{"formula": "HgCu2SiS4", "sg": "I-4", "xc": "HSE", "calculated E_g [eV]": 1.85}
{"formula": "Ta2LiAgO6", "sg": "R3", "case": "in the unit cell of NaLiTa2O6", "xc": "HSE06@PBE", "calculated E_g [eV]": 4.18}
{"formula": "ordered AuCl0.5Br0.5", "sg": "I41md", "xc": "PBE0@PBE", "calculated E_g [eV]": 3.67}
{"formula": "Sr2HfSnO6", "sg": "P4/mmm", "case": "at 6 GPa", "xc": "HSE06@PBE", "calculated E_g [eV]": 5.82}
{"formula": "Al3PAsSb", "sg": "P3m1", "case": "-1.5% biaxial strain in the (0001) plane", "xc": "LAK", "calculated E_g [eV]": 0.91}
{"formula": "Sc4Ga3N7", "sg": "C2/m", "xc": "GGA-PBEsol", "calculated E_g [eV]": 0.61}
{"formula": "Ca3NCl3", "sg": "Pm-3m", "case": "at 2 GPa", "xc": "GGA-PBEsol", "calculated E_g [eV]": 1.33}
{"formula": "Si8C7Ge", "sg": "Pm", "case": "+0.75% uniaxial strain parallel to [010]", "xc": "GGA-PBEsol", "calculated E_g [eV]": 0.00}
{"formula": "BSCCO-2212 (Cu2CaSr2Bi2O8)", "sg": "I4/mmm", "case": "at 1.5 gigapascals", "xc": "PBE+D3(BJ)", "calculated E_g [eV]": 0.00}
{"formula": "Ge3Si5", "sg": "Cmm2", "xc": "PBE0@PBE", "calculated E_g [eV]": 1.49}
{"formula": "TiSi5N8", "sg": "Pm", "xc": "DFT-LDA", "calculated E_g [eV]": 2.09}
{"formula": "Ti3WNi2Al6", "sg": "P2/m", "xc": "DFT-LDA", "calculated E_g [eV]": 0.00}